DFT results

Arsenic on the oxygen site in corundum (aluminum oxide) (charge -1, no free-carrier scattering, 1e20 defects/cm³) was studied in PBEsol (partly with r2SCAN force constants) + T-matrix and Boltzmann transport (remark: the same calculation in r2SCAN missed its lab check on dopants that give free carriers; the defect's scattering is probably a little low), where its mean phonon scattering rate at 2 THz due solely to defect-induced IFC changes equals 2.6 ns⁻¹, its mean phonon scattering rate at 3 THz due solely to defect-induced IFC changes equals 18 ns⁻¹, its mean phonon scattering rate at 4 THz due solely to defect-induced IFC changes equals 120 ns⁻¹, its mean phonon scattering rate at 6 THz due solely to defect-induced IFC changes equals 270 ns⁻¹, its mean phonon scattering rate at 8 THz due solely to defect-induced IFC changes equals 220 ns⁻¹ and its mean phonon scattering rate at 12 THz due solely to defect-induced IFC changes equals 240 ns⁻¹.
Erbium on the gallium site in β-gallium(III) oxide (C2/m, monoclinic) (octahedral Ga site, neutral, 1e20 defects/cm³) was studied in HSE06 (partly with r2SCAN force constants) + T-matrix and Boltzmann transport (remark: the same calculation in r2SCAN missed its lab check; the longest shear waves are probably too slow), where its mean phonon scattering rate at 1 THz due solely to defect-induced IFC changes equals 0.18 ns⁻¹.